| Crystal | Space group | Case | Theory | Remark | Result |
|---|---|---|---|---|---|
| reaction MoCp2Cl2* → MoCp2Cl* + Cl* on Mo(110) | - | - | harmonic transition-state theory on optB88-vdW//rev-vdW-DF2 | the same calculation in rev-vdW-DF2 missed its lab check on barriers; an adsorbate's ring lies on the surface, and has nearly left its metal; it probably has a faster way to split; further bonds break past the saddle | log10 of the reverse rate constant in s⁻¹ at 300 °C, per site at unit coverages -16.6 |
| ZrSiO4 | I41/amd | N on O's site next to a vacancy of O, in its lowest form at each charge | r2SCAN meta-GGA | not checked against measurements | min eig(Pij), elastic dipole tensor, q = -1, EF − E_VBM = 0 (positive for expansion) -3.1 eV; elastic dipole tensor, middle principal component, q = -1, EF at VBM, positive if the defect expands the lattice 0.4 eV; highest elastic dipole principal value for the defect with charge -1, Fermi level at the top of the valence band (expansion positive) 1.0 eV |
| amorphous In-Ga-Zn oxide (In:Ga:Zn = 1:4:1) | - | O atom (bonded to 2 Ga and 2 Zn; to 2 Ga and 1 Zn without the defect; 3.29 Å from the defect) at an O vacancy (charge +2; the missing O was bonded to 1 Ga and 2 Zn; nearest metals Ga at 2.2 Å, Zn at 2.4 Å, Zn at 2.6 Å, Ga at 3.2 Å and Ga at 3.5 Å) | r2SCAN meta-GGA | such values missed their lab check; a learned potential made the glass; includes a lasting rearrangement of the glass; the sign means little, as η is near 1 | C_Q(¹⁷O) -3.90 MHz; quadrupole asymmetry parameter η 0.94 |
| one Cr adatom at the A step of Al(111), the step with a square microfacet | - | - | r2SCAN+rVV10 | this method missed its lab check on metal adatoms | E_ads at the step foot (vs. free atom, negative = bound) -2.993 eV |